| Compound | System | Method | Electron affinity χ [eV] |
|---|---|---|---|
| KNO3-IV (010) | 10.6 Å film | r2SCAN+rVV10 | 3.54 |
| rock-salt MgS (110) | 20.1 Å film | PBEsol+D3(BJ) | 3.29 |